First-principles data

| crystal | space group | functional | V/N [Å3/atom] |
|---|---|---|---|
| Y2ReO5 | P4/n, #85 | DFT-r2SCAN | 12.7 |
| P2Se3 | P21/c | r2SCAN+rVV10 | 25.3 |
| RbInTe2 | I4/mcm | DFT-r2SCAN | 37.4 |
| Sc2Mg2Hf | I4/mmm, #139 | DFT-r2SCAN | 23.1 |